Computed values

monoclinic Ni$_2$GeSi(010) surface in #11, 6.8-Å-thick slab by GGA-PBEsol (remark: doubtful: it includes the strain energy of another functional's geometry) -> γ$_{surf}$ 2.01 J/m²
ferroelectric LiNbO$_3$(11$\bar{2}$0) surface in #161, 10.3-Å-thick slab by GGA-PBE -> VBM depth below vacuum 6.93 eV
Sb$_4$Se$_3$Te$_3$, P$_{\mathrm{Se}}$ (site 3 of 3) in a sheet, site fraction 1/6 by SCAN (remark: doubtful) -> calculated largest spacing between adjacent energy levels near the Fermi level 0.767 eV
TaNbC2 in P-6m2, P substituting for C, 25% P by r²SCAN -> electronic density of states near the Fermi level (within about 0.4 eV) 0.429 states/eV per atom